crystal, space group, functional, remark, result
DySb, Fm-3m, r2SCAN+rVV10, -, elastic constant (C11) 168 GPa; elastic constant (C12) 17.4 GPa; elastic constant (C44) 28.6 GPa
CaGeTe2, Pm, r2SCAN+rVV10, -, elastic constant (C44) 10.7 GPa; elastic constant (C55) 10.3 GPa; elastic constant (C66) 33.4 GPa; elastic constant (C15) 1.1 GPa; elastic constant (C25) 0.9 GPa; elastic constant (C35) -0.5 GPa
Y3LaO6, C2, r2SCAN, -, elastic constant (C44) 64.3 GPa; elastic constant (C55) 47.8 GPa; elastic constant (C66) 65.3 GPa; elastic constant (C15) 1.6 GPa; elastic constant (C25) 0.9 GPa; elastic constant (C35) 1.4 GPa
Pt3CaB, P-6m2, r2SCAN, -, elastic constant (C11) 366 GPa; elastic constant (C12) 138 GPa; elastic constant (C13) 87.7 GPa; elastic constant (C33) 286 GPa; elastic constant (C44) 27.3 GPa
ordered LaNiSb0.5P0.5, P-6m2, r2SCAN, -, elastic constant (C11) 162 GPa; elastic constant (C12) 90.7 GPa; elastic constant (C13) 64.2 GPa; elastic constant (C33) 128 GPa; elastic constant (C44) 45.4 GPa
PdPtCuAl, Pmmm, r2SCAN, -, elastic constant (C11) 250 GPa; elastic constant (C12) 171 GPa; elastic constant (C13) 158 GPa; elastic constant (C22) 299 GPa; elastic constant (C23) 138 GPa; elastic constant (C33) 293 GPa
C4H3KN2O4, C2/c, r2SCAN+rVV10, -, elastic constant (C46) -2.5 GPa
Ge4SbTe5, Immm, r2SCAN+rVV10, elastically unstable, elastic constant (C44) -1.2 GPa; elastic constant (C55) 41.1 GPa; elastic constant (C66) 11.7 GPa
RuFeMgP2, I-4m2, r2SCAN, -, elastic constant (C11) 273 GPa; elastic constant (C12) 112 GPa; elastic constant (C13) 76.8 GPa; elastic constant (C33) 235 GPa; elastic constant (C44) 52.6 GPa; elastic constant (C66) 82.8 GPa
YOF, Pnma, r2SCAN, -, elastic constant (C11) 222 GPa; elastic constant (C12) 76.4 GPa; elastic constant (C13) 86.6 GPa; elastic constant (C22) 216 GPa; elastic constant (C23) 109 GPa; elastic constant (C33) 183 GPa
AlGaPdRu, Pmmm, r2SCAN, -, elastic constant (C44) 87.3 GPa; elastic constant (C55) 101 GPa; elastic constant (C66) 110 GPa
Al2PtIrFe2Ti2, P-4m2, r2SCAN, -, elastic constant (C11) 332 GPa; elastic constant (C12) 91.6 GPa; elastic constant (C13) 140 GPa; elastic constant (C33) 268 GPa; elastic constant (C44) 124 GPa; elastic constant (C66) 87.7 GPa
WMg2AgO6, P1, r2SCAN, -, elastic constant (C45) 1.0 GPa; elastic constant (C46) 9.5 GPa; elastic constant (C56) -3.5 GPa
Ca3Pd4In2, C2/m, r2SCAN, -, elastic constant (C11) 66.0 GPa; elastic constant (C12) 44.8 GPa; elastic constant (C13) 45.6 GPa; elastic constant (C22) 123 GPa; elastic constant (C23) 65.3 GPa; elastic constant (C33) 104 GPa
Cu5Pd4B, C2/m, r2SCAN, -, elastic constant (C44) 70.2 GPa; elastic constant (C55) 14.7 GPa; elastic constant (C66) 60.8 GPa; elastic constant (C15) -19.6 GPa; elastic constant (C25) -4.5 GPa; elastic constant (C35) 14.5 GPa
FeWTa2, P4/mmm, r2SCAN, -, elastic constant (C11) 352 GPa; elastic constant (C12) 163 GPa; elastic constant (C13) 152 GPa; elastic constant (C33) 372 GPa; elastic constant (C44) 70.9 GPa; elastic constant (C66) 58.3 GPa